[HISS] Co3PtNi2, (001) film, about 10 Å thick (remark: doubtful: the run may have ended in a false, metastable or unconverged electronic or spin state): work function = 4.36 eV
[r2SCAN] Ag4SnSe5 (space group I4/m), (001) surface, 10.9 Å film: mean distance to the nearest neighbour = 2.652 Å, distance between the film's outermost nuclei = 8.396 Å, shortest distance between two atoms = 2.606 Å
[r2SCAN] monoclinic InTe2Tl3 (space group Cm, no. 8) (remark: doubtful: it includes the strain energy of another functional's geometry): formation energy = -0.31 eV/atom
[r²SCAN+SOC] GaB3N2P2 (space group Cm), neutral B-on-Ga antisite (3-fold site), 32-atom cell, from the pure elements (remark: doubtful: it includes the strain energy of another functional's geometry): formation energy = -0.04 eV
[PBEsol] Ta2CN (space group P-6m2), neutral C-on-N antisite, 32-atom cell, from the pure elements: formation energy = 2.13 eV
[r2SCAN] tetragonal CaIrRhSn2 (space group P4/nmm, no. 129), (100) facet, film 4.4 angstroms in thickness: surface energy = 0.99 J/m2
[HSE06] tetragonal AlAu3Pd4 (space group I4/mmm, no. 139), neutral Al_Au center (next to 4 Al and 8 Pd), 32-atom supercell: density of states within about 0.4 eV of the Fermi level = 0.217 states/eV per atom
[HSE06] YAg7Al5 (space group C2), neutral Ag-on-Al antisite (site 3 of 3), 26-atom cell, from the pure elements (remark: doubtful: it includes the strain energy of another functional's geometry): formation energy = 0.40 eV
[r2SCAN] MnCo3 (space group P-6m2), neutral Mn vacancy, 36-atom cell: density of states within about 0.4 eV of the Fermi level = 0.904 states/eV per atom, spin polarisation near the Fermi level = -68.50 %, largest spin moment on one atom = 3.575 μB
[r²SCAN+SOC] tetragonal NbRu4Ti3 (space group P4/mmm, no. 123), neutral B_i center, 32-atom simulation cell, with respect to the elemental phases (remark: doubtful): formation energy = 0.62 eV
[HSE06] MoWGe2Si2 (space group Amm2) (remark: doubtful: it includes the strain energy of another functional's geometry): formation energy = -0.24 eV/atom
[SCAN+rVV10] ordered Hf0.5Zr0.5STe, neutral Vac_Te center in a sheet, 36-atom supercell: theoretical widest gap near the Fermi level = 0.484 eV, theoretical gap between filled and empty levels = 0.000 eV
[HSE06+D3(BJ)] 2H-NbSe2 (space group P63/mmc, no. 194), Ca_Nb center, site fraction 1/8 (remark: doubtful: the cells may differ in a second way, such as a distortion that only some of them made, so their differences needn't come from the stated change): density of states within about 0.4 eV of the Fermi level = 0.431 states/eV per atom
[HSE06] orthorhombic ordered In0.25Al0.75N (space group Amm2, no. 38): theoretical widest gap near the Fermi level = 3.172 eV, theoretical gap between filled and empty levels = 3.172 eV
[PBEsol] Ga3AlNAs3 (space group Pmm2): density of states within about 0.4 eV of the Fermi level = 0.047 states/eV per atom
[HSE06+D3] HfZrSe4I4 (space group P1): density = 5.512 g/cm³, mean distance to the nearest neighbour = 2.643 Å, lattice constant a = 7.283 Å, lattice constant b = 7.317 Å, mean distance from Zr to its 9 nearest neighbours = 2.928 Å, mean distance from Hf to its 9 nearest neighbours = 2.911 Å
[r2SCAN] cubic Mg2NSc6 (space group Fm-3m, no. 225), (111) facet, film 20.9 angstroms in thickness: work function = 4.02 eV
[HISS+SOC] orthorhombic TlCO2H (space group Pnna, no. 52), (001) facet, film 5.8 angstroms in thickness: theoretical smallest direct gap = 4.263 eV
[PET-OMat-S+D3(BJ) (machine-learned potential)] rhombohedral BeTe (space group R-3m, no. 166), Bi_Te center, site fraction 1/26: substitution energy = 1.83 eV
[rev-vdW-DF2] monoclinic GeSiZr3 (space group C2/m, no. 12): density of states within about 0.4 eV of the Fermi level = 0.718 states/eV per atom
[PBEsol] trigonal C3Hf5N3Zr (space group P3m1, no. 156), neutral Vac_Hf center (site 5 of 5), 36-atom simulation cell, with respect to the elemental phases: formation energy = 3.55 eV
[HSE12s] monoclinic Ga4Ir2Sr3 (space group C2/m, no. 12), (010) facet, film 4.5 angstroms in thickness: density of states within about 0.2 eV of the Fermi level = 0.413 states/eV per atom
[HSE06] CdGeP2 chalcopyrite, As_Ge center, site fraction 1/8 (remark: doubtful: it includes the strain energy of another functional's geometry): substitution energy = 1.68 eV
[mBEEF] tetragonal Al2Ga8Zn (space group P4/mmm, no. 123), neutral Vac_Al center, 33-atom simulation cell, with respect to the elemental phases (remark: doubtful: it includes the strain energy of another functional's geometry): formation energy = 0.17 eV